DFT results

tetragonal LaCoSi3 (I4mm, No. 107), (100) facet, 8.3 Å thick film by DFT (PBEsol) -> specific surface energy 1.43 J/m2
BaCoO3 (Cmcm), (010) surface, 9.6 Å film by CHGNet 0.3.0 (machine-learned potential) -> specific surface energy 0.42 J/m2
trigonal RhGe4 (P3_121, No. 152), (10-10) facet, 8.9 Å thick film by PET-OMat-S (machine-learned potential) -> specific surface energy 0.92 J/m2
cubic MgZrRuRh (F-43m, No. 216), (110) facet, 8.9 Å thick film by hybrid DFT (HSE06) (remark: doubtful: it includes the strain energy of another functional's geometry) -> specific surface energy 2.05 J/m2
tetragonal MoCu (P4/mmm, No. 123), (110) facet, 9.0 Å thick film by DFT (r2SCAN) -> specific surface energy 2.59 J/m2
tetragonal Cs2NbCl4I2 (I4/mmm, No. 139), (100) facet, 15.4 Å thick film by DFT (PBEsol) -> specific surface energy 0.09 J/m2
orthorhombic CaRu2Ga3 (Cmcm, No. 63), (110) facet, 18.1 Å thick film by r2SCAN+SOC (remark: doubtful: it includes the strain energy of another functional's geometry) -> specific surface energy 1.43 J/m2
monoclinic TiCoNi4Al4 (Cm, No. 8), (010) facet, 6.1 Å thick film by DFT (r2SCAN) -> specific surface energy 1.88 J/m2
tetragonal Co2CuAl3 (P4/mmm, No. 123), (110) facet, 4.0 Å thick film by DFT (r2SCAN) -> specific surface energy 1.87 J/m2
MoCo3Ni4 (I4/mmm), (100) surface, 5.2 Å film by hybrid DFT (HSE06) (remark: doubtful: it includes the strain energy of another functional's geometry) -> specific surface energy 2.03 J/m2
orthorhombic Cd2ZnSe3 (Cmc2_1, No. 36), (110) facet, 12.3 Å thick film by DFT (r2SCAN) -> specific surface energy 0.32 J/m2
Ti2NbMo3 (Amm2), (010) surface, 4.4 Å film by DFT (PBEsol) -> specific surface energy 2.55 J/m2